Simulation summary

crystal	system	method	remark	Bader charge of the attacked Zn [e]	Bader charge of the leaving O [e]	Bader charge of the molecule's N [e]	Bader charge of the transferred H [e]
amorphous phase of InGaZnO$_4$	reaction Zn-O + NH3 → Zn-NH2 + H-O of one molecule with one Zn-O bond, product, at a typical 2.01 Å Zn–O bond, attacked Zn bonded to 4 O, leaving O to 2 Zn and 2 In at 107°, 118° and 127° to the bond	r2SCAN+rVV10	a learned potential made the glass; other bonds change too; the molecule falls apart with next to no barrier	1.25	-1.29	-1.37	0.61